At the DFT-HSE06 level, interstitial H in amorphous Sn-Zn oxide (Sn:Zn = 1:2) (mean over sites) (remark: a learned potential made the glass; not checked against measurements; some of its traps are shallow in r2SCAN, and may ionise in a larger cell) shows a reaction energy ΔE for converting the hydride to OH beside two trapped electrons in the -1 charge state of -0.70 eV.
According to rev-vdW-DF2, the surface reaction Mo(CH₂CHCH₂)₄_ads → Mo(CH₂CHCH₂)₃_ads + CH₂CHCH₂_ads on Mo(110) with a H precoverage of 11.4 × 10¹⁴ atoms/cm² (1.75 nm² surface supercell) has a length of the breaking Mo-C bond in the transition state of 2.78 angstrom, a TS imaginary mode frequency with a frozen slab (absolute value) of 45 cm⁻¹, a net adsorbate charge at the transition state from Bader analysis of -1.48 e and a zero-point energy correction to the forward activation energy of -0.02 eV.